r2SCAN gives orthorhombic Ba<sub>3</sub>In<sub>5</sub>Pd<sub>6</sub> in Immm, #71 a V/N of 24 A^3/atom.
r2SCAN predicts that the (001) surface plane of tetragonal Al<sub>2</sub>CaPt<sub>2</sub> in I4/mmm, #139 has a surface energy γ of 1.3 J m-2.
r2SCAN+rVV10 predicts that hexagonal ThZn<sub>2</sub> in P6/mmm, #191 has a magnetization M of 0.0 Bohr magnetons per atom.
HSE06, as a correction to r2SCAN+rVV10 predicts that the (010) surface plane of monoclinic AlCdCuS<sub>3</sub> in Cm, #8 has a HSE06 ionization potential of 5.77 eV and an EA (HSE06, most stable surface) of 3.79 eV.
r2SCANh predicts that triclinic Ge<sub>7</sub>O<sub>32</sub>Sr<sub>16</sub>V in P1, #1 has a mass per unit volume of 4.94 g/cm3 and a decomposition energy (negative if stable) of 4 meV/atom.
r2SCAN+rVV10 predicts that trigonal In<sub>36</sub>NiSe<sub>18</sub>Te<sub>17</sub> in P3m1, #156 has a V/N of 32 A^3/atom.
r2SCAN gives orthorhombic MgNZr<sub>3</sub> in Cmcm, #63 a V/N of 19 A^3/atom.
r2SCAN gives Sr4MnPdO8 in Cmmm (remark: the magnetic order is undecided) a magnetization M of 0.2 Bohr magnetons per atom.
r2SCAN predicts that orthorhombic Au<sub>3</sub>Pd<sub>2</sub> in Cmcm, #63 has a magnetization M of 0.0 Bohr magnetons per atom.
r2SCAN+rVV10 predicts that β-Sr2SiO4 in P21/c has a magnetization M of 0.0 Bohr magnetons per atom.
r2SCAN predicts that the neutral platinum vacancy (VPt) in orthorhombic Ca<sub>2</sub>PbPt<sub>2</sub> in Fdd2, #43 (Pt-rich) has a ΔE<sub>f</sub> of 1.3 eV.
r2SCAN gives Cu2CdSiSe4 in I-42m a V/N of 22 A^3/atom.
PBE0 predicts that triclinic Ag<sub>3</sub>Ca<sub>3</sub>F<sub>18</sub>GaLa<sub>2</sub> in P1, #1 (no spin) has a computed E<sub>gap</sub> of 5.4 eV.
r2SCAN gives the (110) surface plane of orthorhombic CoDySi<sub>2</sub> in Cmcm, #63 (no spin) a surface energy γ of 1.7 J m-2.
r2SCAN gives monoclinic AgInMg<sub>2</sub>S<sub>4</sub> in Cm, #8 a formation energy of -1.1 eV/atom.
r2SCAN+rVV10 predicts that Sc2GaTe in R-3m has a mass per unit volume of 5.19 g/cm3, a decomposition energy (negative if stable) of 120 meV/atom, a cohesive energy of the solid of 4.41 eV/atom and a total DOS at the Fermi energy of 0.42 per eV per atom.
an optimally tuned hybrid with spin-orbit coupling gives tetragonal Br<sub>2</sub>ClLi<sub>7</sub>O<sub>2</sub> in I4/mmm, #139 a computed E<sub>gap</sub> of 7.6 eV.
the study of a defect in HSE06 (with r2SCAN's lattice and size correction) predicts that a copper dopant on a gallium site (CuGa) in monoclinic Ga<sub>2</sub>O<sub>3</sub> has a defect acceptor charge transition level (CTL) relative to E<sub>V</sub> from the HSE06 hybrid functional of 2.05 eV and a min(E<sub>T</sub> − E<sub>V</sub>, E<sub>C</sub> − E<sub>T</sub>) for the deepest defect level in HSE06 of 2.05 eV.
r2SCAN+rVV10 gives the neutral copper vacancy (VCu) in tetragonal AgCuGeHgTe<sub>4</sub> in I-4, #82 a vacancy-induced change in total magnetic moment of 0.00 μB.
PBEsol predicts that cubic GePt<sub>7</sub> in Fm-3m, #225 has a bulk modulus K of 262 GPa.
r2SCAN predicts that orthorhombic Ba<sub>5</sub>Nb<sub>2</sub>O<sub>10</sub> in Cmc2<sub>1</sub>, #36 has a magnetization M of 0.0 Bohr magnetons per atom.
r2SCAN gives the (1-10) surface of In8Cr(PF6)7F6 in P1 (remark: perhaps lowered by a distortion) a surface energy γ of 0.1 J m-2.
r2SCAN gives rhombohedral Pd<sub>20</sub>Te<sub>7</sub> in R-3, #148 a bulk modulus K of 124 GPa.
G0W0@r2SCAN gives olivine Er<sub>2</sub>S<sub>4</sub>Zn (remark: 4f levels left out) a computed QP gap at the G0W0 level of 4.02 eV.